Computed values

With PBE+SOC, we obtain for WAg (space group Pmma) a DOS near E_F (about ±0.2 eV) of 0.718 states/eV per atom and an average electron speed at the Fermi level of 4.018 10⁵ m/s.

With SCAN, we obtain for TiCo2Al (space group No. 123) a DOS near E_F (about ±0.2 eV) of 0.710 states/eV per atom and an average electron speed at the Fermi level of 2.815 10⁵ m/s.